Simulation summary

We ran RPBE on rescaled r2SCAN geometries on a free-standing (110) slab, 1.03 nm thick, of AlPt (P2_13, #198) (18 atomic planes, both surfaces truncated at the Al plane 0.65 Å above the next Al/Pt plane) (remark: this method missed its lab check on elements' work functions) and found that its work function is 4.50 eV. We ran r2SCAN-D4//ωB97X-D3(BJ) on the gas-phase ion-pair formation e⁻ + Mo(CO)3(CNMe) → Mo(CO)3⁺ + CNMe⁻ (as loosely held pieces) + e⁻ (CNMe: methyl isocyanide) (remark: not checked against measurements) and found that its thermochemical threshold energy at 0 K is 10.20 eV. We ran r2SCAN+rVV10 on HCl-covered rutile SnO2(110) (7.0 HCl/nm², initially bare) (surface area of 1.29 nm² per cell) (remark: a rebuilt layer, which a real surface needn't reach; from a provisional projection; sensitive to the slab's thickness) and found that its mean Cl-Sn ICOHP (added Cl bonded to 1 Sn) is -5.18 eV and its mean Cl-Sn bond order ICOBI (added Cl bonded to 1 Sn) is 0.69. We ran PBE0-D3(BJ) on r2SCAN+rVV10 geometries on the reaction Si-O + HBr → Si-Br + H-O of one molecule with one Si-O bond in amorphous Si2N2O (at the bond with the lowest transition state found) (remark: barely checked against measurements; a learned potential made the glass; probably about 0.2 eV too low, to judge by coupled cluster on molecules; the attacked bond doesn't fully break) and found that its activation barrier (from the molecule's lowest state beside the bond) is 0.23 eV. We ran PBE0-D3(BJ)//ωB97X-D3(BJ) on the gas-phase dissociation PH2Ph → PHPh + H (remark: not checked against measurements) and found that its bond dissociation energy at 0 K is 3.09 eV. We ran r2SCAN on HSE06 geometries on copper replacing hafnium (CuHf) in ZrHfO4 (Pc, #7) (polar orthorhombic phase, Hf and Zr in alternate (001) planes, charge +1, spin 2, about C1 symmetry, nucleus: O with 1 Cu at 2.04 Å, 1 Zr at 2.38 Å and 1 Hf at 2.39 Å, 2.04 Å from the atom with the most spin, mean of 2 alike) (remark: this charge is never the stable one; a lower, rearranged state exists; in a test radical the isotropic part was over 25% off the all-electron value) and found that its isotropic ¹⁷O hyperfine coupling a is -35.7 MHz and its axial ¹⁷O hyperfine coupling b (A∥ = a + 2b) is -27.0 MHz. We ran PBEsol ΔSCF on r2SCAN+rVV10 geometries on an O atom (bonded to C) of intact adsorbed RuCpEt(CO)2 on amorphous Al2O3 with 7.2 OH groups/nm² (areal coverage of 0.90 per square nanometer) (remark: not checked against measurements; one small patch, and a learned potential made the glass; the surface is metastable, as it has a lower form) and found that its core-level O 1s binding-energy shift (relative to O bonded to C in gaseous RuCpEt(CO)2) is -0.10 eV. When the reaction Hf(NH)Cl4* → Hf(NH)Cl3* + Cl* on Hf/N-terminated HfN(100) is calculated with harmonic transition-state theory on RPBE//rev-vdW-DF2 (remark: the program warned about an electronic state; the barrier may be too low, as DFT didn't follow the whole path), the log10 of the forward rate constant in s⁻¹ (200 °C) is 7.2, the log10 of the forward rate constant in s⁻¹ (300 °C) is 8.2, the log10 of the forward rate constant in s⁻¹ (400 °C) is 8.8 and the log10 of the backward rate constant in s⁻¹ (300 °C, per site at unit coverages) is 4.5. We ran B3LYP-D4/C-PCM on In–O bond cleavage in In(OH)2(H2O)-OIn(OH)2(H2O) (a cluster model of In2O3) by NH3 in aqueous solution (pathway with the entering group first bound to the metal, at 1 M etchant with 3 more explicit waters) (remark: this method missed its lab check; the metal has fewer neighbors than in many solids, so may react far more easily than its film; the metal may hold too few waters; ωB97M-V's barriers on metals are below measured ones; forms with a further bridge, which can be much lower, were left out) and found that its Gibbs energy rise at 25 °C (between the two points that set ωB97M-V's barrier) is 37.7 kJ/mol. We ran HISS on O interstitial in an amorphous In-Ga mixed oxide (In:Ga = 1:2 by moles of metal) (local structure when q = 0: peroxide unit, O–Ga/O–In = 1.95/2.20 Å for one O and 2.02/2.17 Å for the other, EC − EF = 0, energy referred to ½O2) (remark: a learned potential made the glass; not checked against measurements, and a related check on crystals missed; a single hole may be bound too weakly; one site in one model) and found that its formation energy (charge -1) is -0.81 eV. We ran CCSD(T)//ωB97X-D3(BJ) on gaseous SiCl(OMe)2 (name: chlorodimethoxosilicon) (remark: not checked against measurements) and found that its vertical ionization energy is 8.15 eV, its adiabatic ionization energy is 6.63 eV, its vertical electron affinity is 1.00 eV, its adiabatic electron affinity is 2.06 eV and its anion vertical detachment energy is 3.03 eV. We ran RPBE//rev-vdW-DF2 on CH3NHCHCH2/CoSi(100) with mixed Co/Si termination (remark: the same calculation in rev-vdW-DF2 missed its lab check on binding energies) and found that its harmonic free energy of adsorption at 10 Pa (200 °C) is 0.74 eV, its harmonic free energy of adsorption at 10 Pa (300 °C) is 1.03 eV and its harmonic free energy of adsorption at 10 Pa (400 °C) is 1.31 eV. We ran PBE0-D3(BJ) on the gas-phase reaction SF2 → SF + F (remark: not checked against measurements) and found that its bond dissociation enthalpy at 298 K is 364.7 kJ/mol and its reaction entropy at 298 K and 1 bar is 126 J/(mol K). When the reaction 1/2 Ni2Si(s) + Si2Cl6(g) → NiSi(s) + 3/2 SiCl4(g) is calculated with RPBE//rev-vdW-DF2 (remark: not checked against measurements), the electronic reaction energy is -0.27 eV, the reaction free energy with each gas at 1 bar (200 °C) is -0.53 eV, the reaction free energy with each gas at 1 bar (300 °C) is -0.57 eV and the reaction free energy with each gas at 1 bar (400 °C) is -0.61 eV. We ran DFT-r2SCAN on beryllium replacing scandium (BeSc) in L12 ScAl3 (Pm-3m, #221) (remark: not checked against measurements) and found that its relaxation volume is -5.7 Å³, its slope of the formation energy with tensile biaxial strain in the (001) plane (minimum over orientations) is 51 meV/%, its slope of the formation energy with tensile biaxial strain in the (001) plane (maximum over orientations) is 56 meV/%, its slope of the formation energy with tensile strain under uniaxial stress along [100] (minimum over orientations) is 19 meV/% and its slope of the formation energy with tensile strain under uniaxial stress along [100] (maximum over orientations) is 23 meV/%. We ran rev-vdW-DF2 on SiH2CH2CHCH2(ads) → CH2CHCH2(ads) + SiH2(ads) on mixed-terminated (Ni/Si) NiSi(111) (remark: this method missed its lab check) and found that its activation barrier from the adsorbed reactant is 0.91 eV.